Simulation summary

r2SCAN+rVV10 gives SbP2 (C2/m, No. 12) an E_f of 0.12 eV atom⁻¹.
DFT (r2SCAN) gives MgHfPdAg (F-43m) an E_f of -0.37 eV atom⁻¹.
DFT (r2SCAN) gives RbLiGd2S4 (Cmcm, No. 63) an E_f of -2.10 eV atom⁻¹.
DFT (r2SCAN) predicts that Mg3MnTa3N8 (R-3m, No. 166) has an E_f of -1.13 eV atom⁻¹.
DFT (r2SCAN) gives CsAcTa2O7 (P4/mmm, No. 123) an E_f of -3.23 eV atom⁻¹.
DFT (r2SCAN) predicts that VRhPt14 (P4/mmm, No. 123) has an E_f of -0.16 eV atom⁻¹.
DFT (r2SCAN) predicts that Sc3ZrRu2 (P4/mmm) has an E_f of -0.41 eV atom⁻¹.
r2SCAN+U predicts that Li2SrVCl6 (R3) has an E_f of -2.11 eV atom⁻¹.
DFT (r2SCAN) gives CaCo2PtSi2 (Imma, No. 74) an E_f of -0.68 eV atom⁻¹.
r2SCAN+U predicts that LaTiO3 (lanthanum titanium trioxide) (R-3c, No. 167) has an E_f of -3.56 eV atom⁻¹.
DFT (r2SCAN) gives Ca2AgAu3Sn4 (P-4m2, No. 115) an E_f of -0.46 eV atom⁻¹.
r2SCAN+rVV10 predicts that K6ZnS4 (P63mc, No. 186) has an E_f of -1.29 eV atom⁻¹.